bare (111)-oriented rhodium surface, C atom (bonded to 3 H and N; one of 8 alike) of intact adsorbed Zr(NMe2)4, areal coverage of 1.01 per square nanometer
functional: r2SCAN ΔSCF on r2SCAN+rVV10 geometries
remark: its lab check passed, but had no case like this
C 1s XPS peak position on a Fermi-referenced binding-energy scale calibrated with one measured line: 285.39 eV

Si3N4(0001) (β phase, NH2: 6.0 nm⁻², NH: 6.0 nm⁻²), C atom (in C6H18N3Zr; bonded to 3 H and N; one of 6 alike) of the adsorbed product of the step N-H* + Zr(NMe2)4 → N-Zr(NMe2)3* + HNMe2, areal coverage of 0.67 per square nanometer
functional: r2SCAN ΔSCF on r2SCAN+rVV10 geometries
remark: its lab check passed, but had no case like this; the product may have lower forms
C 1s XPS binding energy referred to the vacuum level of the surface before adsorption and calibrated to a single measured peak: 289.17 eV